| Formula | Symmetry | System | Theory | Specific surface energy [J/m2] |
|---|---|---|---|---|
| Sc3GaO6 (scandium gallium oxide) | #206 | (111) face | r2SCAN | 1.04 |